Simulation summary

CeIn2WO8 (space group Cmmm) was studied in DFT-HSE06, where its calculated electronic band gap equals 3.68 eV. Within DFT-r2SCAN, La3ScMg (space group C2/m) is found to have an electron occupation of the 5d subshell per lanthanum atom of 2.6, a centre of gravity of the occupied La 5d states with respect to the Fermi energy of -1.00 eV, an electron occupation of the 4f subshell per lanthanum atom of 0.1, a centre of gravity of the occupied La 4f states with respect to the Fermi energy of -0.60 eV, an electron occupation of the 3d subshell per scandium atom of 1.7 and a centre of gravity of the occupied Sc 3d states with respect to the Fermi energy of -0.73 eV.